## cyclo-C(CC)CCC(CH₃)(O)CHCH_ads at the Ru(101̄1) surface
rev-vdW-DF2 results
smallest bond length between C of the adsorbate and Ru of the surface: 2.04 angstrom
smallest bond length between O of the adsorbate and Ru of the surface: 2.03 angstrom
largest C-C bond length inside the adsorbate: 1.55 angstrom
C–O bond length in the adsorbate: 1.47 angstrom